scalar-relativistic LDA run on isolated system of one neutral lithium atom and one neutral cesium atom, lowest electronic state found, relative to the separate atoms (remark: not checked against measurements) finished: interaction energy (0.1 Å apart) = 10927.7 eV, interaction energy (0.125 Å apart) = 7563.9 eV, interaction energy (0.15 Å apart) = 5536.0 eV, interaction energy (0.2 Å apart) = 3277.3 eV, interaction energy (0.25 Å apart) = 2074.5 eV, interaction energy (0.3 Å apart) = 1377.7 eV
scalar-relativistic PBE0 run on isolated system of one neutral carbon atom and one neutral tungsten atom, lowest electronic state found, relative to the separate atoms (remark: not checked against measurements) finished: interaction energy (0.5 Å apart) = 674.3 eV, interaction energy (0.6 Å apart) = 374.6 eV, interaction energy (0.7 Å apart) = 213.5 eV
scalar-relativistic ωB97M-V run on an isolated pair of neutral Mn and Os atoms, lowest electronic state found, relative to the separate atoms (remark: not checked against measurements) finished: interaction energy (0.7 Å apart) = 699.2 eV, interaction energy (0.8 Å apart) = 390.8 eV, interaction energy (0.9 Å apart) = 225.1 eV
scalar-relativistic CCSD(T) run on isolated system of one neutral chromium atom and one neutral osmium atom, lowest electronic state found, relative to the separate atoms (remark: not checked against measurements) finished: interaction energy (0.4 Å apart) = 4559.6 eV, interaction energy (0.45 Å apart) = 3181.7 eV, interaction energy (0.5 Å apart) = 2282.7 eV, interaction energy (0.6 Å apart) = 1242.0 eV, interaction energy (0.7 Å apart) = 685.6 eV, interaction energy (0.8 Å apart) = 383.1 eV
scalar-relativistic LDA run on isolated system of one neutral calcium atom and one neutral selenium atom, lowest electronic state found, relative to the separate atoms (remark: not checked against measurements) finished: interaction energy (0.25 Å apart) = 7476.2 eV, interaction energy (0.3 Å apart) = 4857.7 eV, interaction energy (0.35 Å apart) = 3342.6 eV, interaction energy (0.4 Å apart) = 2401.1 eV, interaction energy (0.45 Å apart) = 1719.3 eV, interaction energy (0.5 Å apart) = 1233.5 eV
scalar-relativistic ωB97M-V run on an isolated pair of neutral O and Tl atoms, lowest electronic state found, relative to the separate atoms (remark: not checked against measurements; lacks spin-orbit coupling, which matters here) finished: interaction energy (1.4 Å apart) = 6.939 eV, interaction energy (1.5 Å apart) = 2.422 eV, interaction energy (1.6 Å apart) = -0.247 eV, interaction energy (1.8 Å apart) = -2.567 eV
scalar-relativistic LDA run on isolated system of one neutral palladium atom and one neutral hafnium atom, lowest electronic state found, relative to the separate atoms (remark: not checked against measurements) finished: interaction energy (0.8 Å apart) = 632.0 eV, interaction energy (0.9 Å apart) = 370.2 eV, interaction energy (1 Å apart) = 220.9 eV
scalar-relativistic Hartree-Fock run on an isolated pair of neutral Cl atoms, lowest electronic state found, relative to the separate atoms (remark: not checked against measurements) finished: interaction energy (0.45 Å apart) = 945.4 eV, interaction energy (0.5 Å apart) = 709.2 eV, interaction energy (0.6 Å apart) = 431.6 eV, interaction energy (0.7 Å apart) = 283.2 eV, interaction energy (0.8 Å apart) = 191.9 eV, interaction energy (0.9 Å apart) = 127.6 eV
scalar-relativistic ωB97M-V run on isolated system of one neutral boron atom and one neutral manganese atom, lowest electronic state found, relative to the separate atoms (remark: not checked against measurements) finished: interaction energy (0.35 Å apart) = 750.7 eV, interaction energy (0.4 Å apart) = 537.1 eV, interaction energy (0.45 Å apart) = 395.9 eV, interaction energy (0.5 Å apart) = 295.9 eV, interaction energy (0.6 Å apart) = 164.9 eV, interaction energy (0.7 Å apart) = 91.48 eV
scalar-relativistic MP2 run on isolated system of one neutral tin atom and one neutral osmium atom, lowest electronic state found, relative to the separate atoms (remark: not checked against measurements) finished: interaction energy (1 Å apart) = 295.7 eV
scalar-relativistic CCSD(T) run on isolated system of one neutral rhodium atom and one neutral mercury atom, lowest electronic state found, relative to the separate atoms (remark: not checked against measurements) finished: interaction energy (0.4 Å apart) = 8081.8 eV, interaction energy (1 Å apart) = 286.5 eV, interaction energy (1.1 Å apart) = 185.4 eV, interaction energy (1.2 Å apart) = 121.3 eV, interaction energy (1.3 Å apart) = 79.89 eV, interaction energy (1.4 Å apart) = 52.34 eV
scalar-relativistic CCSD(T) run on isolated system of one neutral potassium atom and one neutral lutetium atom, lowest electronic state found, relative to the separate atoms (remark: not checked against measurements) finished: interaction energy (0.45 Å apart) = 2509.1 eV, interaction energy (0.5 Å apart) = 1787.0 eV, interaction energy (0.6 Å apart) = 973.6 eV, interaction energy (0.7 Å apart) = 573.7 eV, interaction energy (0.8 Å apart) = 350.3 eV, interaction energy (0.9 Å apart) = 218.7 eV
scalar-relativistic ωB97M-V run on an isolated pair of neutral Na and Cl atoms, lowest electronic state found, relative to the separate atoms (remark: not checked against measurements) finished: interaction energy (0.4 Å apart) = 907.3 eV, interaction energy (0.45 Å apart) = 694.7 eV, interaction energy (0.5 Å apart) = 522.8 eV, interaction energy (0.6 Å apart) = 292.2 eV, interaction energy (0.7 Å apart) = 170.8 eV, interaction energy (0.8 Å apart) = 105.2 eV
scalar-relativistic Hartree-Fock run on isolated system of one neutral arsenic atom and one neutral technetium atom, lowest electronic state found, relative to the separate atoms (remark: not checked against measurements) finished: interaction energy (0.7 Å apart) = 659.3 eV, interaction energy (0.8 Å apart) = 405.0 eV, interaction energy (0.9 Å apart) = 258.5 eV, interaction energy (1 Å apart) = 167.5 eV, interaction energy (1.1 Å apart) = 109.5 eV, interaction energy (1.2 Å apart) = 71.66 eV
scalar-relativistic Hartree-Fock run on an isolated pair of neutral Nb and Pt atoms, lowest electronic state found, relative to the separate atoms (remark: not checked against measurements; lacks spin-orbit coupling, which matters here) finished: interaction energy (1.1 Å apart) = 150.3 eV, interaction energy (1.2 Å apart) = 93.39 eV, interaction energy (1.3 Å apart) = 58.03 eV, interaction energy (1.4 Å apart) = 35.66 eV, interaction energy (1.5 Å apart) = 21.70 eV, interaction energy (1.6 Å apart) = 13.01 eV
scalar-relativistic Hartree-Fock run on isolated system of one neutral titanium atom and one neutral hafnium atom, lowest electronic state found, relative to the separate atoms (remark: not checked against measurements; lacks spin-orbit coupling, which matters here) finished: interaction energy (1.6 Å apart) = 11.12 eV, interaction energy (1.8 Å apart) = 5.733 eV, interaction energy (2 Å apart) = 3.262 eV